Simulation summary

[RPBE//r²SCAN+rVV10] Cl-terminated Si(001)-(2×1) with one subsurface P atom directly below the reaction site, reaction GeH4(g) + Cl* → H* + GeH3Cl(g) (exchange with a surface group; the two bonds swap partners) at a surface Si atom, A = 2.36 nm² per surface cell (remark: not checked against measurements; includes a rearrangement after desorption): desorption energy of the gas-phase product = -1.11 eV
[HSEsol] InGaZnO4 in P2/m, Sn on In's site next to a vacancy of In, with its cations ordered, in its lowest form at each charge (remark: not checked against measurements): lowest principal value of the elastic dipole tensor for q = -2, E_F = E_VBM (positive = expansive) = -3.8 eV, intermediate principal component of the defect elastic dipole in charge state -2, Fermi energy at the valence-band maximum, positive for a defect that expands the host = -1.3 eV, largest elastic dipole eigenvalue at charge -2, Fermi energy at the valence-band maximum (positive if the lattice expands) = -0.1 eV
[binary-encounter-Bethe (BEB) theory on Hartree-Fock orbitals with an ωB97M-V threshold] gaseous SbOF, name: fluorooxoantimony (remark: not checked against measurements): total ionisation cross section σ_ion for 12 eV electrons = 0.124 Å², total ionisation cross section σ_ion for 15 eV electrons = 0.706 Å², total ionisation cross section σ_ion for 20 eV electrons = 1.86 Å², total ionisation cross section σ_ion for 30 eV electrons = 3.77 Å², total ionisation cross section σ_ion for 50 eV electrons = 5.49 Å², total ionisation cross section σ_ion for 70 eV electrons = 6.02 Å²
[r²SCAN+rVV10] bare NiSi(010), in the setting Pnma, whose b is the shortest axis, N atom (in NH2; bonded to 2 H, and to Si of the surface; donating an H bond to N; one of 2 alike) of reacted N2H4 (split into 2 × NH2 (on Si)), coverage 0.89 per nm² (remark: the thin slab distorts; the surface is metastable, as it has a lower form; other products may be lower): bond distance R(N–H) = 1.01 Å, distance from adsorbate N to the bonded surface Si atom = 1.71 Å, H···N distance as donor D in D–H···N = 2.28 Å, height above the topmost non-hydrogen atom of the adsorbate-free surface = 1.7 Å
[PBE0-D3(BJ)/SMD//B3LYP-D4 with no outer waters and a literature proton hydration energy] the aqueous equilibrium [ZnCl2(H2O)2] ⇌ [ZnCl2(OH)(H2O)]⁻ + H⁺ (remark: the same calculation in ωB97M-V/SMD missed its lab check; the method's mean absolute error on like measurements is 4.1 log units): pKa (25 °C) = 9.9
[harmonic transition-state theory on rev-vdW-DF2] reaction Rh(acac)* + H* → Rh* + Hacac* on Rh(211), Hacac: acetylacetone (enol), acac: acetylacetonate (remark: this method missed its lab check on barriers; the saddle is only one stage's, and another may be higher; DFT didn't follow the whole path): log10 of the forward rate constant in site⁻¹ s⁻¹ at 200 °C and unit coverages = 3.0, log10 of the forward rate constant in site⁻¹ s⁻¹ at 300 °C and unit coverages = 4.7, log10 of the forward rate constant in site⁻¹ s⁻¹ at 400 °C and unit coverages = 6.0, log10 of the reverse reaction rate per site in s⁻¹ at unit coverages and 300 °C = 8.3
[DFT (PBEsol)] amorphous SiO2 with 2.1 OSiMe3/nm² and 2.1 OH/nm², band of the Si-O stretch of OH bonded to Si (mixed with the bend of OH bonded to Si; motion of the slab's own bonds; one mode per cell), in-plane cell area of 1.5 nm² (remark: not checked against measurements; one small patch, and a learned potential made the glass): infrared intensity per cell for polarization perpendicular to the surface = 0.0 km/mol
[PBE0-D4//rev-vdW-DF2] sublimation 1/2 Ta2(OiPr)8(OMe)2(s) → TaC13H31O5(g), molecular solid crystallizing in P-1, primitive cell containing 1 formula unit (remark: the same calculation in rev-vdW-DF2 missed its lab check on differences between like compounds): electronic energy change on sublimation (no vibrational terms) = 132.9 kJ mol⁻¹, enthalpy change on sublimation at 298 K = 128.7 kJ mol⁻¹
[rev-vdW-DF2] reaction Cu(acac)2* → Cu(CH3C(O)CHC(CH2)O)(acac)* + H* on Al-terminated θ-CuAl2(001) precovered with 15.9 Al per nm², 1.83 nm² cell, acac: acetylacetonate (remark: this method missed its lab check on clean surfaces' barriers; the clean surface was searched harder than the layer): TS energy shift, covered minus clean surface, gas-referenced = 0.46 eV
[HSE06 on r²SCAN geometries] extra ruthenium atom in porous organosilicate glass (SiCOH) with a 2:3 methyl-to-Si ratio, most stable site in each amorphous cell, cell-averaged (remark: not checked against measurements; the glass is a bond-switching model): E(2+/1+) - E_VBM = 1.60 eV, E(1+/0) - E_VBM = 3.48 eV, E(0/1−) - E_VBM = 5.49 eV
[rev-vdW-DF2 on r²SCAN+rVV10 geometries] non-crystalline SiOCN with 11 atom % H (represented by Si40O40N18C10H14), one N2 molecule, lowest-energy site in one cell, centered 2.93 Å from the nearest atom of the pristine glass, shortest contact N–H 2.34 Å (remark: not checked against measurements; the glass is a bond-switching model; for the intact gas, which may also react with the glass): gas insertion energy E_ins (w.r.t. the free gas, negative for binding) = -0.32 eV
[DFT (r2SCAN)] one additional O atom incorporated in an amorphous Ru72B28 matrix, most stable position in a single cell, ruthenium neighbors at 1.98, 1.98, 2.01 and 2.02 Å (remark: a learned potential made the glass): wavenumber of the lowest of three localised oxygen modes in a rigid host = 456 cm-1, second-highest of the three vibrational frequencies of O in the frozen host = 569 cm-1, wavenumber of the highest of three localised oxygen modes in a rigid host = 582 cm-1
[LAK on r²SCAN geometries] amorphous In2O3, In atom (bonded to 5 O at 2.08 to 2.17 Å), defect-free, quenched sample 2 (remark: such values missed their lab check, which had only other elements; a learned potential made the glass): quadrupole coupling constant C_Q of ¹¹⁵In = 201 MHz
[DFT (r2SCAN)] As substituting for Si at the (112)[1-10] symmetric tilt grain boundary in C11b WSi2, substituting on the most open Si site, one solute atom per 0.82 nm² (remark: not checked against measurements): energy of the segregated solute minus that of the solute on a substitutional site in bulk WSi2 = -0.40 eV
[transition-state theory on HSE06-D3(BJ)//r²SCAN+rVV10] a-Ta2O5 (4.7 OH/nm²), MoCl5 adsorbed on a full inhibitor layer of (dimethylamino)trimethylsilane (bound by SiMe3(NMe2) + H* → SiC3H9* + C2H7N; 3.9 per nm²), less one molecule per cell,, supercell area 1.27 nm², p_gas = 10 Pa (remark: not checked against measurements; one patch of a glass that a learned potential made; the slab has a lower form; with estimated vibrations): log10 of the equilibrium site occupancy (fraction of sites) by the intact molecule at 400 °C, neglecting reactions = -8.5
[DFT (PBEsol)] Ge(100)-2×1 saturated with one OH and one H per dimer (OH groups aligned on one side of the row), band of the bend of GeH bonded to three Ge (the lower in wavenumber of 2 such; one mode per cell) at the reacting site after the step O-H* + Hf(NMe2)4 → O-Hf(NMe2)3* + HNMe2, in-plane cell area of 1.3 nm² (remark: not checked against measurements; the product may have lower forms): infrared intensity per cell for polarization perpendicular to the surface = 1.1 km/mol
[HSE06-D3(BJ)//r²SCAN+rVV10] Cu2O(100) with 5.6 bridging OH per nm² (a model of copper's native oxide), (1-ethyl-1,4-cyclohexadiene)(ethylbenzene)ruthenium adsorbed, 1.43 nm² cell (remark: not checked against measurements; crowded by its periodic images): energy of molecular adsorption, with negative values meaning bound = -1.35 eV
[RPBE at r²SCAN's lattice] Si (elemental silicon), substitutional Se complexed with interstitial H (Se_{Si}–H_{i}), charge 0, C3v symmetry, local vibrational mode: the 2nd highest of 2, a bend or wag of H across its bond to Si, 2-fold degenerate: harmonic frequency calculated in the 64-atom host supercell with one k-point = 788 cm-1
[a collision-limit estimate on PBE0-D3(BJ)] gas-phase reaction ZrCpH3 → ZrCpH2 + H (remark: not checked against measurements): log10 k_∞ (s⁻¹), upper bound, 200 °C = -16.0, log10 k_∞ (s⁻¹), upper bound, 300 °C = -10.4, log10 k_∞ (s⁻¹), upper bound, 400 °C = -6.4
[RPBE-D3//r²SCAN+rVV10] CO2/monoclinic HfO2(-111) adsorption system, bare surface, adsorbed without dissociation, 0.76/nm²: energy of adsorption, negative when adsorption is favorable = -0.54 eV
[PBE0-D3(BJ)] gas-phase reaction Al(Me-amd)(CH3)2 → Al(CH3)3 + CH3NCNCH3, Me-amd: N,N'-dimethylacetamidinate (remark: not checked against measurements): Δ_rH(298 K) = 272.1 kJ mol⁻¹, entropy change of the reaction at 298 K and 1 bar = 204 J/(mol K)
[scalar-relativistic Hartree-Fock] two-atom system of uncharged H and Cs in free space, zero of energy at infinitely separated atoms, lowest electronic state obtained (remark: not checked against measurements): interatomic potential at 2 Å = -0.133 eV
[rev-vdW-DF2] a 3-atom Sn cluster on graphene, lowest form found, unreacted with the surface (remark: the same calculation in r2SCAN+rVV10 missed its lab check; the program warned about an electronic state): binding energy per atom relative to free atoms (positive = bound) = 2.04 eV
[transition-state theory on ωB97M-V//r²SCAN+rVV10] (0001)-oriented 4H-SiC whose topmost Si atoms each carry one chemisorbed H, (dimethylamino)trimethylsilane adsorbed, supercell area 0.98 nm², p_gas = 10 Pa (remark: not checked against measurements; on the hexagonally stacked one of this polytype's two terraces): log10 of the equilibrium site occupancy (fraction of sites) by the intact molecule at 250 °C, neglecting reactions = -8.2